DFT results

* OH-terminated α-cristobalite SiO2(101) bearing 4.9 single Si–OH groups per square nanometer, surface O atom (bonded to H and Si, and to Y of the adsorbate; donating an H bond to O; 0.1 Å below the adsorbate-free surface's top heavy atom) beside the adsorbed product of the step O-H* + YCp3 → O-Y(C5H5)2* + CpH, coverage 0.61 per nm²: r2SCAN on r2SCAN+rVV10 geometries (remark: the product may have lower forms) Bader atomic charge q(O) in the electronic ground state -1.50 e, Bader charge of O with the core hole (hole charge included) -0.90 e
* fluorinated m-HfO2(001) with 7.6 bridging F/nm², O atom (in C2H5O; bonded to C, and to Hf of the surface) of reacted Si(OEt)4 (split into C6H15O3Si (on Hf and O) and C2H5O (on Hf)), coverage 0.95 per nm²: r2SCAN on r2SCAN+rVV10 geometries (remark: one of several forms of this termination; the surface is metastable, as it has a lower form; other products may be lower) Bader atomic charge q(O) in the electronic ground state -1.19 e, Bader charge of O with the core hole (hole charge included) -0.70 e, adsorbate Bader electron gain in the core-hole state (overstates charge transfer) 0.28